DFT results

tetragonal PdF2, initial structure: rutile by DFT (r2SCAN) -> density of states within about 0.2 eV of the Fermi level 0.852 states/eV per atom
AgLi2AsSeS3 [Cm], -1.2% biaxial strain parallel to (100) by DFT (r2SCAN) -> computed smallest direct gap 1.900 eV
Cu5TiAs [P4/mmm] by DFT (PBEsol) -> computed band gap 0.0 eV
TiSeTe [P2_1/m], lattice parameters set to HfSeTe values by PBEsol+DMFT -> largest lasting moment of a d shell in the paramagnet 0.114 μB, largest instantaneous moment of a d shell 1.473 μB, mass enhancement of the quasiparticles 1.136